First-principles data

Task: estimate the PBEsol on r²SCAN geometries result for an Ir dopant on a Si site (Ir_Si) in orthorhombic zirconium disilicide (ZrSi2) (Cmcm) (most stable of the symmetry-inequivalent sites) (remark: not checked against measurements).
Answer: defect formation energy of dissolved Ir, chemical potentials fixed by bulk Ir and bulk Si 0.02 eV

Task: estimate the r²SCAN ΔSCF on r²SCAN+rVV10 geometries result for an N atom (bonded to 2 C and Hf) of intact adsorbed Hf(NMe2)4 on clean (0001) surface of hexagonal La2O3 (surface coverage 0.83 nm⁻²) (remark: not checked against measurements).
Answer: initial-state component of the N 1s XPS chemical shift with respect to N bonded to 2 C and Hf in gaseous tetrakis(dimethylamido)hafnium -0.31 eV

Task: estimate the BEEF-vdW on rescaled rev-vdW-DF2 geometries result for S in-diffusion at Si-terminated TaSi2(10-12) (S coverage 1.0 atoms/nm², from the most stable surface site to the most stable subsurface site up to 2.15 Å deep) (remark: not checked against measurements; a lower route may have been missed).
Answer: energy barrier for the entire pathway, neglecting zero-point vibrational energy 6.14 eV

Q: What does HSE06 on r²SCAN geometries give for an O atom (bonded to 2 In and 1 Ga; 3.47 Å from the defect) at interstitial H (charge -1; as a hydroxyl; nearest metals In at 2.8 Å, In at 2.9 Å, Ga at 2.9 Å, In at 3.0 Å and In at 3.1 Å) in amorphous In-Ga oxide (In:Ga = 2:1) (remark: such values missed their lab check; a learned potential made the glass; metals trap two of the electrons, and in HSE06 such forms are almost never as stable as charge +1; includes a lasting rearrangement of the glass)?
A: The C_Q(¹⁷O) is 3.13 MHz.

Task: estimate the HSE06 result for a complex of a Sc dopant on a Mg site and a Sc dopant on a Mg site (Sc_Mg–Sc_Mg) in rock salt magnesium monoxide (charge +1, spin 1/2, about D2h symmetry, nucleus: O with 5 Mg at 2.09 to 2.13 Å and 1 Sc at 2.17 Å, 2.17 Å from the atom with the most spin, mean of 4 alike).
Answer: ¹⁷O principal hyperfine coupling constant (smallest in magnitude) 2.31 MHz, ¹⁷O principal hyperfine coupling constant (middle by magnitude) 2.47 MHz, largest-magnitude principal value of the ¹⁷O hyperfine tensor -3.25 MHz and core contribution to the ¹⁷O Fermi contact term 0.95 MHz

Task: estimate the r2SCAN result for Co on Y's site in cubic Y2O3 (Ia-3) (on the Y site with 6 O neighbours at a mean 2.28 Å, net spin 6 μB at charge +2 and 5 μB at charge +1, in a metastable form at charge +1) (remark: the same atoms are lower as another defect; the spin is unsure; one charge would lose its carrier to a band; the host also self-traps holes; from an extrapolated curve; such barriers missed their lab check, and real ones can be far lower).
Answer: classical hole capture barrier at charge +1 from the configuration coordinate diagram 0.20 eV and ΔEb for h⁺ capture (Marcus), initial charge state +1 0.22 eV

Q: What does r2SCAN give for an O atom (bonded to 2 Ga and 2 Zn; 3.42 Å from the defect) at interstitial H (charge +1; as a hydroxyl; nearest metals Zn at 2.3 Å, Ga at 2.5 Å, Ga at 2.6 Å, Zn at 2.7 Å and Ga at 3.1 Å) in a-In–Ga–Zn–O with cation ratio In:Ga:Zn = 1:3:6 (remark: not checked against measurements; a learned potential made the glass; without the cell's charged background, about 0.2 eV higher per unit of positive charge; with the core hole its sign may differ)?
A: The initial-state O 1s core-level shift (CLS) from the mean O binding energy in the defect-free film is 1.17 eV and the O 1s binding energy shift without final-state effects, relative to the same atom in the absence of the defect is 0.52 eV.

Q: What does RPBE//r²SCAN+rVV10 give for the etch step (*N)SiF3 + HF(g) → *NH + SiF4(g) (HF breaking the last Si-N back bond; once the site has reacted with 2 HF; the site also has a dative bond to *NH2) on amorphous Si3N4 with 4.3 NH2 and 4.3 NH per nm² (at the Si that starts bonded to F at 1.61, F at 1.61, F at 1.63, N at 1.73 and N at 2.15 Å, whose 1.73 Å bond breaks, 1.16 nm² cell) (remark: not checked against measurements; one patch of a glass that a learned potential made; one site of one small amorphous model; the surface is metastable, as it has a lower form)?
A: The reactant adsorption energy (negative if bound) is -0.52 eV.

Q: What does r²SCAN with half a core hole give for an O atom (neighbours In at 2.05 Å (which has 4 O), In at 2.16 Å (5 O), In at 2.31 Å (6 O), In at 2.35 Å (6 O); 2.18 Å from the defect) at an O vacancy (charge +2; the missing O was bonded to 3 In and 1 Ga; nearest metals In at 2.4 Å, In at 2.4 Å, Ga at 2.5 Å, In at 2.6 Å and Ga at 3.1 Å) in amorphous ternary oxide containing indium and gallium in a mole ratio of 1 to 1 (broadening of 1 eV, energy axis shifted so the ZnO peak matches experiment) (remark: such values missed their lab check; a learned potential made the glass; includes a lasting rearrangement of the glass)?
A: The O K-edge onset energy (σ = 0.25 Mb) is 531.42 eV, the E_centroid (O K-edge XAS, 528–548 eV) is 538.25 eV, the O K-edge XANES peak energy (peak 1 of 3) is 533.2 eV, the O K-edge NEXAFS peak energy (2nd peak out of 3) is 537.5 eV and the energy position of peak 3 of 3 in the O K-edge absorption spectrum is 542.1 eV.

Task: estimate the HSE06 result for YCoSi2 (Cmcm) (remark: not checked against measurements).
Answer: spin-summed Fermi surface area 23.7 Å⁻², average Fermi velocity 7.21 ×10⁵ m/s and electronic density of states at the Fermi energy, N(EF) 0.334 states/(eV atom)

Q: What does DD-PBE0 give for O-vacancy defect in an a-In-Zn-O film composition of In:Zn = 2:1 (atomic) (average over sites) (remark: a learned potential made the glass; not checked against measurements; some of its traps are shallow in r2SCAN, and may ionise in a larger cell; leaves out sites that trap nothing; at some sites another trap is over 1 eV lower)?
A: The energy separation EC − ET for the +2/0 transition, each charge state having made any downhill hop is -0.42 eV.

Q: What does DD-PBE0 on HSE06 geometries give for a Re dopant on a Ga site (Re_Ga) in alpha-gallium mononitride (charge +1, spin 1/2, about Cs symmetry, nucleus: Ga with 4 N at 1.93 to 1.97 Å, 3.15 Å from the atom with the most spin) (remark: the sign means little, as η is near 1)?
A: The ⁶⁹Ga nuclear quadrupole coupling eQV_zz/h is 9.51 MHz.